When TiSrBaF$_{6}$ in No. 4 is calculated with r2SCAN+U, the E$_{f}$ is -3.90 eV per atom.